First-principles data

| crystal | system | theory | remark | result |
|---|---|---|---|---|
| germanium on the gallium site near the interface of a-Al2O3 on a-InGa3Zn2O8 | at a depth of 0.6 Å in amorphous InGa3Zn2O8 from interface 1, 4-fold coordinated by O | hybrid DFT (HSE06) | one site in one model; one charge is only metastable; this method missed its lab check; includes rebonding | vertical level above valence band of amorphous InGa3Zn2O8 (charge 0 to +1) 1.89 eV; relaxation energy after the vertical transition (charge 0 to +1) 2.27 eV; mass-weighted displacement ΔQ between the charge states (+1/0) 6.3 amu^½ Å |
| zinc on the hafnium site near the interface of a-HfO2 on a-InGa3Zn2O8 | at a depth of 2.5 Å in amorphous HfO2 from interface 2, 6-fold coordinated by O | hybrid DFT (HSE06) | one site in one model; a metastable level; the glass itself may hold the carrier; includes a wider rearrangement of the stack; involves a charge at which the stack's own anions bond to each other; not converged with the cell's size; this method missed its lab check; includes rebonding | vertical level above valence band of amorphous InGa3Zn2O8 (charge +1 to 0) 3.39 eV; relaxation energy after the vertical transition (charge +1 to 0) 2.58 eV; vertical level above valence band of amorphous InGa3Zn2O8 (charge 0 to +1) 0.09 eV; relaxation energy after the vertical transition (charge 0 to +1) 0.72 eV; mass-weighted displacement ΔQ between the charge states (+1/0) 16.7 amu^½ Å |